At the r2SCAN level, N31Ti29 [#123] shows a percentage area of the main crystallographic form in the equilibrium habit of 58 %, an elongation of the Wulff shape of 1, a sphericity of the equilibrium crystal shape of 0.71 and a formation energy of a 5-nanometer particle of -1.774 eV per atom.
At the r²SCAN+rVV10 level, B11Cs3H2Si [#107] shows a percentage area of the main crystallographic form in the equilibrium habit of 84 % and an elongation of the Wulff shape of 1.
At the r²SCAN+rVV10 level, CsGa3Te4 [#10] shows a percentage area of the main crystallographic form in the equilibrium habit of 38 % and an equilibrium morphology flatness of 1.3.
According to r²SCAN+rVV10, ordered Rb0.5Li0.5Sn [#2] has a percentage area of the main crystallographic form in the equilibrium habit of 32 %, an equilibrium morphology flatness of 1.22, an elongation of the Wulff shape of 1.35 and a sphericity of the equilibrium crystal shape of 0.88.